Calculated properties

revPBE predicts that Sr2HfGeO6 (space group Fm-3m) (fixed Sr2HfSnO6 cell) has a me* of 0.33 m₀.
GGA-PBE gives Ni4AgCuSn2 (space group R-3m) (+2.4% uniaxial strain along [1-100]) a length of lattice vector c of 21.22 angstrom, a mass per unit volume of 9.416 g/cc, a mean distance to the closest neighbouring atom of 2.576 angstrom, a shortest Cu–neighbor distance in the first coordination shell of 2.538 angstrom, a longest Cu bond length in the first coordination shell of 2.633 angstrom and a mean transverse normal strain of -1.061 %.
DFT-LDA predicts that Mn3ZnTe4 (space group P-43m) (on the lattice of ZnCd3Te4) has a total magnetic moment per atom of 1.85 μ_B/atom.
GGA-PBE gives Al3AsSb2 (space group Imm2) (-2% (001) biaxial strain) (remark: doubtful) a mean high-frequency relative permittivity of 11.36.
PBE+D3(BJ) predicts that KSr2AsCl2 (space group P-6m2) has a θD from elastic constants of 221.9 K.
GGA-PBE predicts that CdZnTe2 (space group P3m1) (-1% (0001) biaxial strain) has a frequency of the lowest Γ-point optical mode (negative values denote imaginary frequencies) of 33.44 1/cm.
GGA-PBEsol predicts that AsInP2 (space group Cm) has a V/N of 21.0 Å3/atom.
MACE-MPA-0 (machine-learned potential) predicts that Ta2Si3C5 (space group P3m1) has a formation energy of -0.10 eV/atom.